First-principles data

Crystal, Space group, Method, ρλ along the worst axis [×10⁻¹⁶ Ω m²]
PtZn3, Pmmn, DFT-r2SCAN, 15.3